[r2SCAN+rVV10] bare NiSi(010), in the setting Pnma, whose b is the shortest axis, C atom (bonded to 3 H and Si; one of 3 alike) of intact adsorbed SiMe3(OH), coverage 0.89 per nm² (remark: the thin slab distorts; the surface is metastable, as it has a lower form): C-H bond length (min) = 1.09 angstrom, longest C–H bond = 1.10 angstrom, d_C-Si = 1.85 angstrom, Δz above the uppermost heavy atom of the adsorbate-free surface = 3.2 angstrom
[r2SCAN+rVV10] hydroxylated m-ZrO2(001) at a bridging OH coverage of 7.5 nm⁻², C atom (in C6H16HfN2; bonded to 3 H and C; C-C 1.52 Å) of the adsorbed product of the step O-H* + O-Hf(NEtMe)3* → (O)2Hf(NEtMe)2* + HNEtMe (earlier: Hf(NEtMe)4 binds at O-H and loses NEtMe as HNEtMe), surface concentration Γ = 0.93 nm⁻² (remark: the product may have lower forms): C-H bond length (min) = 1.09 angstrom, longest C–H bond = 1.10 angstrom, Δz above the uppermost heavy atom of the adsorbate-free surface = 3.0 angstrom
[r2SCAN+rVV10] amorphous SiO2 bearing 4.1 fluorine atoms per square nanometer, C atom (bonded to 2 H and 2 C; C-C 1.52 to 1.53 Å) of intact adsorbed BuPO3H2, surface concentration Γ = 0.69 nm⁻² (remark: one small patch, and a learned potential made the glass; the surface is metastable, as it has a lower form): C-H bond length (min) = 1.09 angstrom, longest C–H bond = 1.10 angstrom, Δz above the uppermost heavy atom of the adsorbate-free surface = -0.3 angstrom